When Br on O's site in β-Ga2O3 (C2/m) (charge +2, spin 1/2, on the O site with 3 Ga at a mean 1.91 Å, about C1 symmetry, nucleus: Ga with 4 O at 1.80 to 1.93 Å, 1.93 Å from the atom with the most spin) is calculated with DD-PBE0 on HSE06 geometries (remark: this charge is never the stable one; the isotropic part lacks core polarization), the Fermi contact term for ⁶⁹Ga is -50.3 MHz and the ⁶⁹Ga anisotropic hyperfine parameter b (A∥ = a + 2b) is -1.60 MHz. We ran HSE06 hybrid DFT on an Ag substitutional on Ga in alpha-gallium nitride (charge 0, spin 1, about Cs symmetry, nucleus: Ga with 4 N at 1.94 to 1.95 Å, 1.94 Å from the atom with the most spin, mean of 2 alike, the higher in axial coupling's size of 2 such) (remark: the isotropic part lacks core polarization) and found that its Fermi contact term for ⁶⁹Ga is -30.0 MHz and its ⁶⁹Ga anisotropic hyperfine parameter b (A∥ = a + 2b) is 0.94 MHz. When the vacancy–N complex (V_P–N_P) in zinc-blende gallium phosphide (F-43m) (charge 0, spin 1/2, about C1 symmetry, nucleus: Ga with 3 P at 2.38 to 2.48 Å, 3.94 Å from the atom with the most spin) is calculated with r2SCAN on HSE06 geometries (remark: this charge is never the stable one; the isotropic part lacks core polarization; in a test radical the isotropic part was over 25% off the all-electron value), the Fermi contact term for ⁶⁹Ga is 521 MHz and the ⁶⁹Ga anisotropic hyperfine parameter b (A∥ = a + 2b) is 15.4 MHz. We ran PBEsol on HSE06 geometries on the vacancy–Mg complex (V_As–Mg_Ga) in zinc-blende gallium arsenide (charge +1, spin 1/2, about C3v symmetry, nucleus: Ga with 3 As at 2.42 to 2.43 Å, with the most spin, mean of 3 alike) (remark: this charge is never the stable one; not fully relaxed; the isotropic part lacks core polarization) and found that its Fermi contact term for ⁶⁹Ga is 51.0 MHz and its ⁶⁹Ga anisotropic hyperfine parameter b (A∥ = a + 2b) is 29.3 MHz.